Calculations on Nb2V3Si in P63/mmc, hexagonal with DFT (r2SCAN) yield a V/N of 15 Å³ per atom.
Calculations on monoclinic calcium ferrate(IV) with hybrid DFT (HSE06) yield a magnetic moment per atom of 0.8 μ_B/atom.